Crystal, Space group, Theory, Result
ScZr2B4C, R-3m, r²SCAN, resistivity at 300 K 11.4 μΩ cm
N3 Nb1 O2 Sc1 Ta1, Cmc2₁, r²SCAN, calculated band gap 1.56 eV